Calculated properties

Sc2TiN (space group Immm) (using the Sc2ZrN cell parameters) was studied in HSE03, where its calculated VBM–CBM gap equals 0.00 eV.